We ran HSE06 ΔSCF on r2SCAN+rVV10 geometries on an O atom (in C4H8O; bonded to C, and to Si of the surface) of reacted butanal (turned into C5H11O (with CH3 from the slab, on Si)) on amorphous SiO2 with 4.1 Si-CH3 per nm² (coverage 0.69 per nm²) (remark: its lab check passed, but had no case like this; one small patch, and a learned potential made the glass; other products may be lower) and found that its O 1s BE (vs. E_vac of the adsorbate-free surface, one-point calibration to experiment) is 536.70 eV and its O 1s BE shift from the substrate signal is -0.58 eV.